{"formula": "tetragonal Sr2MgMoO6", "sg": "I4/m", "case": "H_i center", "xc": "r²SCAN with HSE06 band edges", "remark": "further charges may be stable", "transition level above valence band (+1/0) [eV]": 2.89, "transition level below conduction band (+1/0) [eV]": 0.66}
{"formula": "perovskite YGaO3", "sg": "Pnma", "case": "Si_Ga center", "xc": "r²SCAN with HSE06 band edges", "transition level above valence band (+1/0) [eV]": 5.80, "transition level below conduction band (+1/0) [eV]": 0.02}